DFT results

When the reaction Si-C + H2S → Si-SH + H-C of one molecule with one Si-C bond in hydrogenated amorphous SiC with 42 atomic percent hydrogen (simulated as Si<sub>40</sub>C<sub>44</sub>H<sub>60</sub>) (for cleavage of one typical Si–C bond of length 1.86 Å, Si center bound to 1 H and 3 C, departing C bound to 4 Si, angles at C of 95°, 104° and 109° to the bond) is calculated with r2SCAN+rVV10 (remark: barely checked against measurements; the glass is a bond-switching model; probably about 0.2 eV too low, to judge by coupled cluster on molecules), the ΔE‡ (relative to the separated gas molecule and glass) is 3.25 eV and the transition-state energy above the molecule's lowest state beside the bond is 2.78 eV.

When a Cl atom (bonded to Si, and to W of the surface; one of 2 alike) of intact adsorbed Si(nPr)Cl3 on bare W(110) (coverage 0.88 per nm²) is calculated with RPBE ΔSCF on r2SCAN+rVV10 geometries (remark: not checked against measurements; at best metastable, as a reacted form is lower), the core-level Cl 2p3/2 binding-energy shift (relative to Cl bonded to Si in gaseous Si(nPr)Cl3, after adding the adsorbate-free surface's work function) is -0.92 eV.

When He at a vacancy trap on the Rh sublattice of RhSi (Pnma, no. 62) (6 Si and 4 Rh around He, counting the energy to form the vacancy, He dissolved from its own gas, removed Rh placed in a pure Rh reservoir) is calculated with r2SCAN+rVV10 on rescaled r2SCAN geometries (remark: not checked against measurements), the E<sub>sol</sub> (no ZPE) is 4.55 eV and the solution energy including r2SCAN zero-point energy is 4.65 eV.

When the reaction SiH3CH3* → CH3* + SiH3* on Si-terminated tetragonal MoSi2(112) precovered with 3.6 (Cp) per nm² (1.65 nm² cell) is calculated with harmonic transition-state theory on RPBE//rev-vdW-DF2 (remark: the barrier may be too high, as the path starts above the reactants' lowest state; the layer rearranges into a higher form than its reference, and a lower one may exist; the search may have missed a lower arrangement of the layer; the reactant is unbound in this method, so this means little), the log₁₀ of the forward rate constant k<sub>f</sub> (s⁻¹) at 200 °C is -21.6, the log₁₀ of the forward rate constant k<sub>f</sub> (s⁻¹) at 300 °C is -15.9 and the log₁₀ of the forward rate constant k<sub>f</sub> (s⁻¹) at 400 °C is -11.9.

We ran r2SCAN ΔSCF on r2SCAN+rVV10 geometries on a C atom (bonded to N and 3 C) of intact adsorbed Ta(NtBu)(NMe2)3 on hydroxylated α-Al<sub>2</sub>O<sub>3</sub>(0001) termination with 15.3 μ-OH/nm² (0.73 nm⁻² coverage) (remark: not checked against measurements) and found that its core-level C 1s binding-energy shift (relative to C bonded to N and 3 C in gaseous Ta(NtBu)(NMe2)3) is -0.95 eV, its initial-state part of the C 1s shift (relative to C bonded to N and 3 C in gaseous Ta(NtBu)(NMe2)3) is -0.22 eV and its final-state (screening) part of the C 1s shift (relative to C bonded to N and 3 C in gaseous Ta(NtBu)(NMe2)3) is -0.73 eV.

When a missing O atom near the interface of noncrystalline SiO<sub>2</sub> with the β-Ga<sub>2</sub>O<sub>3</sub>(-201) surface (2.9 Å into the β-Ga<sub>2</sub>O<sub>3</sub> layer from interface 1, site with 4 gallium neighbours) is calculated with r2SCAN meta-GGA (remark: one site in one model; the same calculation in HSE06 missed its lab check), the spacing of the (q/q−1) and (q+1/q) charge transition levels, U_eff = ε(q/q−1) − ε(q+1/q), at q = 0 is 1.67 eV.

When an extra magnesium atom in a borosilicate glass with four B to 15 Si atoms (averaged over cells with only the lowest-energy site of each counted) is calculated with PBEsol on r2SCAN geometries (remark: not checked against measurements; the glass is a bond-switching model), the trap level E<sub>t</sub> − E<sub>v</sub> (2+/0) is 3.07 eV.

When the gas-phase adduct of NiCl<sub>2</sub> with H<sub>2</sub>O<sub>2</sub> preceding protonolysis to Ni(OOH)Cl and HCl (triplet multiplicity) is calculated with PBE0-D3(BJ)//ωB97X-D3(BJ) (remark: not checked against measurements), the enthalpy change from the free reactants at 298 K is -77.7 kJ/mol.

We ran DD-r2SCAN + one-dimensional multiphonon theory with HSE06 coupling on hydrogen at an interstitial site in tungstenite (WS<sub>2</sub>) (P6<sub>3</sub>/mmc, no. 194) (total magnetic moment 0 μB for q = +1 and 1 μB for q = 0, metastable configuration at q = +1) (remark: one vibration describes it poorly; from an extrapolated curve; near or past the s-wave limit, so it only shows fast capture; such values missed their lab check badly, and real capture can be far faster) and found that its direct non-radiative multiphonon capture cross-section for electrons at 300 K, defect initially in charge state +1 is 2.8e-13 cm².

We ran PBEsol on rescaled r2SCAN geometries on a suspended (001)-oriented film, 1.19 nm in thickness, of Mo<sub>2</sub>N (I4<sub>1</sub>/amd, no. 141) (18 atomic layers, T = 300 K, current along the less conductive in-plane <100> axis) (remark: not checked against measurements) and found that its ballistic conductance normalised to width is 6.51 G₀/nm, its ballistic conductance per unit area is 0.427 ×10¹⁵ S/m², its ballistic conductance per area normalized to the bulk value is 0.448 and its (σ/τ)/(σ/τ)_bulk at equal constant τ is 0.274.

When an Al atom (bonded to C and 2 Cl, and to Co of the surface) of intact adsorbed AlMeCl2 on bare CoSi2(111), ending in a Si-Co-Si trilayer (coverage 0.91 per nm²) is calculated with r2SCAN ΔSCF on r2SCAN+rVV10 geometries (remark: its lab check passed, but had no case like this; its calibration, in a metal, may not carry over; at best metastable, as a reacted form is lower), the Al 2p3/2 binding energy (referenced to the Fermi level, calibrated to one measured line) is 73.48 eV.

When the magnesium vacancy adjacent to a scandium substitutional on magnesium in MgO (charge +2, spin 3/2, about C2v symmetry, nucleus: O with 5 Mg at 2.13 to 2.23 Å, with the most spin, mean of 2 alike) is calculated with PBEsol on HSE06 geometries, the ¹⁷O isotropic hyperfine coupling constant is -7.72 MHz, the A<sub>dip</sub>(¹⁷O) (A∥ = A<sub>iso</sub> + 2A_dip) is -21.5 MHz, the ¹⁷O nuclear quadrupole coupling e²Qq/h is -7.37 MHz and the site spin magnetisation (Voronoi-cell integration) is 0.487 electrons.

We ran harmonic transition-state theory on r2SCAN+rVV10//rev-vdW-DF2 on WF<sub>6</sub>(ads) → WF<sub>5</sub>(ads) + F(ads) on tetragonal WSi<sub>2</sub>(112) (Si termination, F precoverage 14.5 nm⁻²) (slab cell with a surface area of 1.24 nm²) (remark: the same calculation in rev-vdW-DF2 missed its lab check on clean surfaces' barriers; the surface itself rearranges; the layer rearranges into a lower form than its reference; the barrier may be too high, as the path starts above the reactants' lowest state; counts from the reactant's rearranged layer; the top may be too high, as its layer is in a higher form than the reactant's; may include a further rebuilding of the surface; no saddle, and the path may rise further; may be too fast, as any rise to the separated fragments isn't counted) and found that its log₁₀ of the forward rate constant k<sub>f</sub> (s⁻¹) at 200 °C is -0.6, its log₁₀ of the forward rate constant k<sub>f</sub> (s⁻¹) at 300 °C is 1.9 and its log₁₀ of the forward rate constant k<sub>f</sub> (s⁻¹) at 400 °C is 3.6.

When H scission step SiH<sub>2</sub>OC(CF<sub>3</sub>)(CHC(CF<sub>3</sub>)(O))* → SiHOC(CF<sub>3</sub>)(CHC(CF<sub>3</sub>)(O))* + H* on the (100) facet of Ir is calculated with RPBE//rev-vdW-DF2 (remark: no saddle was found on the path), the forward barrier on the proposed reaction coordinate, measured from the adsorbed reactant is 0.03 eV.

When an arsenic substitutional on germanium in tetragonal GeO<sub>2</sub> (charge 0, spin 1/2, about D2h symmetry, nucleus: Ge with 6 O at 1.87 to 1.92 Å, 2.9 Å from the atom with the most spin, mean of 2 alike) is calculated with HSE06 hybrid DFT (remark: this charge is never the stable one), the site spin magnetisation (Voronoi-cell integration) is 0.006 electrons, the l = 0 projected spin population in the atom's PAW sphere is 0.005 electrons, the atomic p spin population ρ<sub>p</sub> (PAW sphere) is -0.002 electrons and the N<sub>d</sub>↑ − N<sub>d</sub>↓ in the atom's PAW sphere is 0.002 electrons.

When initially bare diamond(100), with symmetric dimers (2×1), after adsorbing 1.0 HCl per nm² (1.01 nm² slab cell) is calculated with r2SCAN+rVV10 (remark: from a provisional projection; r2SCAN+rVV10's magnetism here may be an artefact), the bond-averaged H-C ICOHP for added H atoms with C coordination number 1 is -8.33 eV and the mean ICOBI per H–C bond, added H with 1 C neighbors is 0.91.

We ran r2SCAN meta-GGA on La- and Nb-codoped o-ZrO<sub>2</sub> (Pca2₁), La at 6.25% and Nb at 6.25% of the cation sublattice (lattice-matched to the polar phase's (001) plane under +2% biaxial strain, own minimum-energy orientation, cation disorder from a single Zr<sub>28</sub>La<sub>2</sub>Nb<sub>2</sub>O<sub>64</sub> SQS) (remark: not checked against measurements) and found that its relative energy with respect to the ferroelectric Pca2_1 film is -9.7 meV per formula unit.

When C<sub>2</sub>H<sub>4</sub> on the bare titanium (0001) surface (coverage 0.84 per nm², reacted: split into C2H2 (on Ti) and 2 × H (on Ti), 2 C-H bonds opened) is calculated with vdW-DF2 (remark: the same calculation in r2SCAN+rVV10 missed its lab check; other products may be lower), the adsorption energy with surface reaction, referenced to the gas-phase molecule (exothermic negative) is -3.33 eV.

When Zr-for-Al substitution at the (112)[1-10] symmetric tilt grain boundary in the θ phase CuAl<sub>2</sub> (replacing Al at the most compressed boundary site, coverage of one solute atom per 0.83 nm²) is calculated with r2SCAN meta-GGA (remark: not checked against measurements), the solute segregation energy, referenced to a substitutional site in bulk CuAl<sub>2</sub> (negative values favour segregation) is 0.67 eV.

When the first intermediate in the aqueous cleavage of the Si-N bond of Si(OSiH3)(NH2)2-NHSiH3 (a cluster model of silicon oxynitride) by OH⁻ with N(CH3)4⁺ (3 further explicit waters, etchant at 1 mol/L, its parts already together, associative path; at this point: adduct) is calculated with B3LYP-D4/C-PCM, the length of the Si–N bond to the leaving group is 1.751 Å.

We ran rev-vdW-DF2 on solid Pd(C11H11N2)(acac) (C11H11N2 has SMILES Cc1cc(C)c(-c2ccccn2)[n-]1) (molecular crystal, SG P21/c, 8 f.u./primitive cell) (remark: this method missed its lab check on differences between like compounds; this functional's sublimation energies depend on the pseudopotentials) and found that its vibrationless sublimation energy Δ<sub>sub</sub>E at 0 K is 146.6 kJ/mol, its sublimation enthalpy at 298 K from the static energy with a −2RT correction is 141.6 kJ/mol, its energy required to separate the crystal into isolated molecules frozen at their crystal geometry is 150.0 kJ/mol and its single-molecule energy change on optimisation in vacuo from the solid-state geometry is -3.4 kJ/mol.

We ran r2SCAN meta-GGA on brittle cleavage parallel to the (0001) crystallographic plane of Sb (R-3m, no. 166) (A7-type, interlayer spacing of 2.37 Å at the cleavage plane) and found that its rigid-body separation energy E<sub>sep</sub> at a crack opening of 1.05 Å is 0.137 J/m^2, its rigid-body separation energy E<sub>sep</sub> at a crack opening of 1.4 Å is 0.180 J/m^2, its rigid-body separation energy E<sub>sep</sub> at a crack opening of 1.9 Å is 0.227 J/m^2, its rigid-body separation energy E<sub>sep</sub> at a crack opening of 2.6 Å is 0.268 J/m^2, its rigid-body separation energy E<sub>sep</sub> at a crack opening of 3.6 Å is 0.290 J/m^2 and its rigid separation energy in the large-separation limit is 0.298 J/m^2.

We ran TASK on a C dangling bond (backed by three C, a C on a Si site of the top layer) with added NH2 near the interface of SiO2 on the polar faces of 4H-SiC (model 4) (1.1 Å inside 4H-SiC from interface 1, SiO<sub>2</sub>/4H-SiC on the (0001) Si face) (remark: one site in one model; a lower structure may be missing; the defect moves or rebonds away from this site; its depth differs with its charge; the same calculation in HSE06 missed its lab check) and found that its thermodynamic charge-state transition energy (+1/0) measured from the valence band top of 4H-SiC is 0.30 eV.

We ran r2SCAN with HSE06 band edges + a polaron self-interaction correction on a potassium substitutional on indium in InAl<sub>3</sub>P<sub>4</sub> (P-43m, no. 215) (alloy with ordered site occupancies) (remark: a charge may not be stable; such peaks were too low in GaN) and found that its luminescence band maximum for radiative capture of an electron by the defect with charge -1 is 0.67 eV.